DFT results

## K$_3$Ag$_2$ZnF$_9$ (space group C2/m)
r2SCAN meta-GGA results
energy above the convex hull: 16 meV/atom
atomisation energy per atom: 3.47 eV per atom
mass per unit volume: 4.17 g/cc

## CsPuSe$_2$ (space group R-3m)
r2SCAN+rVV10 results
V/N: 33.7 A^3/atom

## Ir2NbTiLa (space group I-4m2)
r2SCAN meta-GGA results
average imaginary part of the interband relative permittivity (800–2500 nm): 28

## La2Ir3Al5 (space group Ibam)
r2SCAN meta-GGA results
reflectance at 450 nm: 44 %
reflectance at 550 nm: 43 %
reflectance at 633 nm: 47 %
reflectance at 650 nm: 47 %

## BaCa$_2$MgTe$_4$ (space group Cmcm)
r2SCAN+rVV10 results
mean atoms-in-molecules (AIM) basin volume for Ba: 29.8 Å^3
mean atoms-in-molecules (AIM) basin volume for Ca: 15.0 Å^3
mean atoms-in-molecules (AIM) basin volume for Mg: 6.9 Å^3
mean atoms-in-molecules (AIM) basin volume for Te: 51.8 Å^3

## Sc$_3$Te (space group Pnma)
r2SCAN meta-GGA results
magnetic moment: 0.00 Bohr magnetons per atom

## Mn$_3$Al$_5$ (space group Cmmm)
r2SCAN meta-GGA results
electronic density of states at the Fermi level N(E$_F$): 0.36 per eV per atom

## NiMnPdS$_4$ (space group Imma)
r2SCAN meta-GGA results
resistivity × MFP, worst axis: 31.3 ×10⁻¹⁶ Ω m²
transport spin polarization: 5 %

## Y2CoIn (space group P4/mmm)
r2SCAN meta-GGA results
In 5p orbital occupancy per atom: 2.3
occupied In 5p band center relative to the Fermi level: -2.01 eV

## KBiZnTe$_3$ (space group P2$_1$/m)
r2SCAN+rVV10 results
principal EFG component V$_{zz}$ at the K site: 0.21 ×10²¹ V/m²
K-site field-gradient asymmetry parameter: 0.74
K quadrupolar coupling constant C$_Q$ (absolute value): 0.313 MHz
highest pure quadrupole resonance frequency of potassium: 0.170 MHz
principal EFG component V$_{zz}$ at the Bi site: -6.65 ×10²¹ V/m²
Bi-site field-gradient asymmetry parameter: 0.58

## AuGeSiP$_3$ (space group Cm)
r2SCAN meta-GGA results
reflectance at 450 nm: 46 %
reflectance at 550 nm: 44 %
reflectance at 633 nm: 43 %
reflectance at 650 nm: 43 %

## BaAuSb (space group P6$_3$/mmc)
r2SCAN+rVV10 results
principal EFG component V$_{zz}$ at the Ba site: -1.19 ×10²¹ V/m²
Ba-site field-gradient asymmetry parameter: 0.00
Ba quadrupolar coupling constant C$_Q$ (absolute value): 6.79 MHz
highest pure quadrupole resonance frequency of barium: 3.39 MHz
principal EFG component V$_{zz}$ at the Sb site: -26.1 ×10²¹ V/m²
Sb-site field-gradient asymmetry parameter: 0.00